Computed values

compound	space group	case	functional	remark	N(E) within ~0.4 eV of E_F [states/eV per atom]
Ba2Au4Zn3Ga	P-4m2	-	mBEEF	-	0.436
MgPt₂Pd₈	P1̄	v_Pd[0] (site 4 of 4), supercell of 33 atoms	BEEF-vdW	-	1.293
CuGa₄AlO₈	F4̄3m	Hᵢ[0], supercell of 28 atoms	r²SCAN+rVV10	doubtful: a missing or small moment may come from starting with too little spin, or none	0.241
VW₂Si₆	C222	Cᵢ[0], supercell of 36 atoms	mBEEF	-	0.231